{"formula": "Cd4SnSiO8", "sg": "F-43m", "xc": "optB86b-vdW", "computed direct gap Eg,dir [eV]": 0.556}
{"formula": "mercury tin fluoride HgSnF6", "sg": "R-3", "case": "on the lattice of HgPbF6", "xc": "PBEsol", "computed direct gap Eg,dir [eV]": 2.363}
{"formula": "antifluorite dimagnesium silicide", "case": "+2% biaxial strain in the (001) plane", "xc": "HSE06", "computed direct gap Eg,dir [eV]": 2.261, "strain energy per atom [meV/atom]": 7.287, "mean biaxial stress (tension positive) [GPa]": 2.663, "experimental value": "unstrained Mg2Si (fluorite, Fm-3m): smallest direct gap = 2.1 eV (Γ15 to Γ1 transition, from optical spectra)"}
{"formula": "NaO2Cl", "sg": "C2/c", "case": "+1% uniaxial strain along [001], other dimensions held", "xc": "DD-RSH-CAM", "computed direct gap Eg,dir [eV]": 7.319}